Ba2Zr5O9 (#123) by DFT-r2SCAN → calculated bandgap energy 0.00 eV
GdCrTeO6 (#163) by DFT-HSE06 → calculated bandgap energy 4.53 eV
In7GaSe20 (#8) by r2SCAN+rVV10 → calculated bandgap energy 1.20 eV
calcium pyrotantalate (#74) by DFT-HSE06 → calculated bandgap energy 4.90 eV